Simulation summary

According to DFT (PBEsol), HfGe2Si3N8 in Pm, No. 6 has a mass per unit volume of 5.111 g/cm3, a ⟨dNN⟩ of 1.778 angstrom, a unit-cell edge length a of 7.915 angstrom, a b-axis lattice constant of 3.047 angstrom, a lattice constant c of 7.922 angstrom and a β (conventional cell) of 117.8 °. According to DFT (PBEsol), Ti4CN3 in Pm-3m, No. 221 has a mass per unit volume of 5.409 g/cm3, a ⟨dNN⟩ of 2.112 angstrom, a unit-cell edge length a of 4.224 angstrom, a mean interatomic distance between nitrogen and its 6 nearest neighbouring atoms of 2.112 angstrom and a mean interatomic distance between carbon and its 6 nearest neighbouring atoms of 2.112 angstrom.